Calculated properties

Within PET-OMat-S (machine-learned potential), Nb3Se2 (space group R-3m) (remark: without LO-TO splitting) is found to have a highest zone-center phonon frequency of 231 cm⁻¹.